- wurtzite AlN with Be on 12.5% of the cation sites and Zr on 12.5% of the cation sites, stress-free, one quasi-random Al36Be6Zr6N48 cell, single domain: r2SCAN (remark: not checked against measurements; linear only in small strains; functionals disagree widely) piezoelectric tensor element e33 1.46 C m⁻²
- threefold-coordinated Ga atom with one dangling bond and three N neighbours, near the interface between SiO2 and the polar faces of GaN, 0.7 Å into the GaN from interface 1, the Ga face, (0001), of GaN against SiO2, total charge 0, reaction: Ga• + NH3 → Ga-NH2 + H: RPBE (remark: one path at one site in one model; the released atom ends up bonded, not free; not checked against measurements) forward reaction barrier 1.29 eV, backward barrier 0.03 eV, energy of the final state relative to the initial state 1.27 eV